Task: estimate the LAK result for the Be-Zn-Cu compound Be₂ZnCu₃ (P3̄m1, no. 164) (remark: doubtful: it includes the strain energy of another functional's geometry).
Answer: energy relative to the composition-weighted average of BeCu and ZnCu in their Pm3̄m forms 55.78 meV/atom